compound; symmetry; system; functional; remark; result
pristine Ta(110); -; "Cl atom (in ClW; bonded to W) of reacted WCl5 (split into ClW (on Ta) and 4 × Cl (on Ta)), coverage 0.81 per nm²"; PBEsol ΔSCF on r2SCAN+rVV10 geometries; "not checked against measurements; other products may be lower"; Cl 2p3/2 binding energy shift relative to Cl bonded to H in gas-phase HCl (work function of the adsorbate-free surface added) -4.22 eV
TS2 for the aqueous H3PO4 cleavage of the Hf-N bond in the HfF3-NHHf(OH)3 cluster modelling an oxidized Hf nitride surface; -; "3 further explicit waters, etchant at 1 mol/L, a path on which the metal first binds the new group; at this point: Hf-N breaks"; ωB97M-V/SMD//B3LYP-D4; -; "Hf–N(leaving group) Wiberg bond index 0.09; charge of the central Hf in Knizia's intrinsic atomic orbital scheme 1.86 e; intrinsic atomic orbital (IAO) charge of the departing nitrogen -0.98 e"
amorphous Ga-Zn oxide (Ga:Zn = 1:5); -; "O atom (neighbours Ga at 1.84 Å (which has 4 O), Zn at 1.91 Å (3 O), Zn at 1.99 Å (4 O); 3.03 Å from the defect) at an O vacancy (charge +2; the missing O was bonded to 1 Ga and 3 Zn; nearest metals Zn at 2.3 Å, Zn at 2.4 Å, Zn at 2.5 Å, Ga at 3.1 Å and Zn at 3.4 Å)"; r2SCAN with a full core hole; "such values missed their lab check; a learned potential made the glass; includes a lasting rearrangement of the glass"; "ΔE_onset (O K-edge XAS, relative to the same atom without the defect) 0.12 eV; shift of the intensity-weighted mean energy of the O K-edge absorption vs. the same atom with the defect absent 0.02 eV"
m-zirconium dioxide; -; Cl_O–C_O pair, in its lowest form at each charge; hybrid DFT (HSE06); "the supercell may bias an open shell's anisotropy; unreliable, as a carrier is only weakly bound; not checked against measurements"; "ΔE_f (q = -2, E_F = E_VBM) at a hydrostatic volume change ΔV/V_0 = -1.5% 223 meV; ΔE_f (q = -2, E_F = E_VBM) at a hydrostatic volume change ΔV/V_0 = +1.5% -221 meV; formation enthalpy change of the defect in charge state -2 with +2% equibiaxial strain in the (001) plane, Fermi energy at the valence-band edge -740 meV; ΔE^f (q = -2, E_F = E_v, σ ∥ [100], ε = -1%) 126 meV; ΔE^f (q = -2, E_F = E_v, σ ∥ [100], ε = +1%) -132 meV"
monoclinic gallium(III) oxide; -; V_O–C_O pair, on the O site with 4 Ga neighbours at a mean 2.01 Å and the O site with 3 Ga neighbours at a mean 1.87 Å, net spin 0 μB at charge +2 and 1 μB at charge +1, in a metastable form at charge +1; hybrid DFT (HSE06); "one charge is never the lowest (negative U); from an extrapolated curve; such values missed their lab check"; structural relaxation energy of the q = +1 state from the atomic positions of the q = +2 state 1.73 eV
bare Mo(110) surface; -; "band of the C-C stretch of CH3 bonded to C (mixed with the rock of CH3 bonded to C; the 2nd highest in wavenumber of 3 such; one mode per cell) at the reacting site after the step SiH3(NiPr2) → SiH3* + NiPr2*, 1.1 nm² cell"; DFT (PBEsol); "such values missed their lab check in r2SCAN+rVV10; the product may have lower forms"; ω_harm 806 1/cm
Co; Fm-3m; free-standing 1.1 nm thick (110) film, 9 atomic layers; r2SCAN on rescaled PBEsol geometries; not checked against measurements; "per-atom excess energy E_exc vs. bulk (0 K) 0.329 eV per atom; excess energy normalized by the nominal surface area at 0 K 2.72 J/m²"
Ti_Mo defect in freestanding single-layer 2H-MoS2 at +4% biaxial strain; -; -; hybrid DFT (HSE06); not checked against measurements; neutral defect formation energy referenced to hcp Ti and bcc Mo -0.72 eV